β-AlGaO3/β-(Al0.125Ga0.875)2O3 heterojunction grown on β-(Al0.125Ga0.875)2O3(−201)
functional: a dielectric-dependent hybrid+SOC
conduction band step from β-AlGaO3 to β-(Al0.125Ga0.875)2O3: -0.712 eV
calculated E_g(β-AlGaO3): 6.143 eV
calculated E_g(β-(Al0.125Ga0.875)2O3): 5.306 eV

ZnSeTe (Te content 12.5%)/HgMgS (Hg content 25%) heterojunction grown on InP(001)
functional: HSE06+SOC
conduction band step from ZnSe0.875Te0.125 to Hg0.25Mg0.75S: -0.191 eV
valence band step from Hg0.25Mg0.75S to ZnSe0.875Te0.125: 1.078 eV
calculated E_g(ZnSe0.875Te0.125): 1.868 eV
calculated E_g(Hg0.25Mg0.75S): 2.755 eV

Al0.5625Ga0.4375As/AlAs on Al0.8125Ga0.1875As(001)
functional: HSE06+SOC
conduction band step from Al0.5625Ga0.4375As to AlAs: -0.222 eV
valence band step from AlAs to Al0.5625Ga0.4375As: 0.261 eV
calculated E_g(Al0.5625Ga0.4375As): 1.950 eV
calculated E_g(AlAs): 1.989 eV

In0.9375Ga0.0625As0.5P0.5/In0.9375Al0.0625As0.1875P0.8125 on InP(001)
functional: HSE06+SOC
conduction band step from In0.9375Ga0.0625As0.5P0.5 to In0.9375Al0.0625As0.1875P0.8125: 0.225 eV
valence band step from In0.9375Al0.0625As0.1875P0.8125 to In0.9375Ga0.0625As0.5P0.5: 0.226 eV
calculated E_g(In0.9375Ga0.0625As0.5P0.5): 0.854 eV
calculated E_g(In0.9375Al0.0625As0.1875P0.8125): 1.306 eV